DFT results

When Fe2 Mn5 S8 [#8] (element: Fe) is calculated with r2SCAN+U+V (U and V by linear response), the highest r2SCAN+U+V on-site magnetic moment is 4.39 μB.